DFT results

| Compound | Space group | System | Functional | Result |
|---|---|---|---|---|
| TiSSe | - | sheet | WC | electronic DOS in a window of about ±0.2 eV centered on the Fermi energy 0.239 states/eV per atom |
| cobalt iron boride CoFeB | Ima2 | - | PBEsol | electronic DOS in a window of about ±0.2 eV centered on the Fermi energy 0.739 states/eV per atom; spin polarisation in the vicinity of the Fermi level -25.63 %; largest local magnetic moment (spin contribution) 1.899 μB |
| Ti3Hf2C2N3 | Imm2 | - | PBE | electronic DOS in a window of about ±0.2 eV centered on the Fermi energy 0.349 states/eV per atom |
| CuVOSe | Pmm2 | - | RPBE | electronic DOS in a window of about ±0.2 eV centered on the Fermi energy 0.549 states/eV per atom; average electron speed at the Fermi level 2.848 10⁵ m/s; spin polarisation in the vicinity of the Fermi level 67.51 %; largest local magnetic moment (spin contribution) 1.711 μB |